According to r²SCAN, Ba₂ZrSnO₆ (barium zirconium tin oxide) (Fm-3m) has a lattice parameter a of 8.331 angstrom, a crystal density of 6.668 g/cm³ and a mean nearest-neighbour distance of 2.248 angstrom.
According to DD-RSH-CAM+SOC, Tl₂CdZnF₆ (thallium cadmium zinc fluoride) (P4/mmm) (+2.4% (001) biaxial strain) has a theoretical Eg^dir of 6.505 eV.
At the ωB97X level, aluminum arsenate (AlAsO₄) (Cmmm) shows a theoretical Eg^dir of 8.807 eV.
According to SG4, InAlPSb (P-4m2) has a heat of formation of -0.10 eV atom⁻¹.
According to r²SCAN, intermetallic VAu (P4/nmm) has a lowest ω_opt(Γ) (< 0 if imaginary) of 102.8 cm-1.
At the r²SCAN level, half-Heusler CoSnV shows a bulk modulus K of 163 GPa.
At the HSE06 level, intermetallic V₄Ni (C2/m) (+3% (001) biaxial strain) shows a DOS within ~0.2 eV of EF of 0.645 states/eV per atom, a strain-induced change in total energy of 22.29 meV per atom and a mean biaxial stress (tension positive) of 9.736 GPa.
According to PBEsol, Ga5N2As3 (R3m) has a lowest ω_opt(Γ) (< 0 if imaginary) of 44.53 cm-1.
According to PBEsol+DMFT, MnMo₃S₈ (manganese molybdenum sulfide) (R-3m) has a largest paramagnetic-state d-shell local moment at long times of 2.614 μB and a max. instantaneous d moment of 3.001 μB.
At the PBEsol+DMFT level, FeCo4Zn3 (P4/mmm) shows a theoretical band-gap energy of 0.00 eV.
At the MACE-MPA-0 (machine-learned potential) level, SrSnP (P4/nmm) (remark: without LO-TO splitting) shows a maximum zone-center phonon frequency (no LO-TO splitting) of 330 cm-1.
At the r²SCAN level, CdPb₄STe₄ (R-3m) (at 4 GPa) shows a volume change of -6.997 %.
At the r²SCAN level, NbTa2C2 (R-3m) shows a crystal density of 12.42 g/cm³, a mean nearest-neighbour distance of 2.184 angstrom, a lattice parameter a of 3.146 angstrom, a length of lattice vector c of 22.41 angstrom and a mean Ta-site bond distance (CN = 3) of 2.166 angstrom.
According to PET-MAD-S 1.6+D3(BJ) (machine-learned potential), alpha-BeI2 (Ibam) has a directionally averaged lattice thermal conductivity κL at 300 K of 1.781 W/(m K) and a directionally averaged lattice thermal conductivity at 300 K without isotope scattering of 1.781 W/(m K).
According to PBEsol, RbKO (rubidium potassium oxide) (F-43m) has a heat of formation of -1.03 eV atom⁻¹.
According to r²SCAN, CrHfWN3 (P3m1) has a heat of formation of -0.72 eV atom⁻¹.